First-principles data

PBEsol predicts that N₂RbV (space group Fd-3m) has a G_H of 37.24 GPa, a polycrystalline Young's modulus (Hill) of 100.4 GPa, a C11 of 140.4 GPa, a C12 of 95.52 GPa and a C44 of 52.28 GPa. LDA gives a two-dimensional crystal of vanadium(III) oxychloride (+4.8% biaxial strain in its plane) a computed bandgap of 0.00 eV. PBEsol predicts that ordered CdSe₀.₁₂₅Te₀.₈₇₅ (space group Pmm2) has a hole effective mass (harmonic mean over directions) of 0.133 m0, a G_H of 14.24 GPa, a polycrystalline Young's modulus (Hill) of 38.42 GPa, a Hill-averaged Poisson ratio of 0.349 and a longitudinal acoustic velocity (polycrystalline average) of 3.248 km s⁻¹. HSE06+D3 gives ZrSnPtS6 (space group P3m1) an effective mass of electrons of 0.60 m0. LDA gives a two-dimensional crystal of Sb₃ScSe₄Te₂ (remark: doubtful) an ionisation energy of 5.85 eV. PBEsol predicts that AlGaIn₆N₆P₂ (space group Cm) has a computed bandgap of 0.00 eV. PET-OMat-S (machine-learned potential) gives ordered Rb₀.₅K₂.₅P (space group P3m1) a C44 of 5.07 GPa, a Hill-averaged Poisson ratio of 0.320, a longitudinal acoustic velocity (polycrystalline average) of 3.235 km s⁻¹, a v_t (polycrystal) of 1.666 km s⁻¹ and a Debye temperature (elastic) of 166.4 K. rev-vdW-DF2 gives S₄Se₆Sn₃Zr₂ (space group P3m1) a formation energy per atom of -0.84 eV/atom.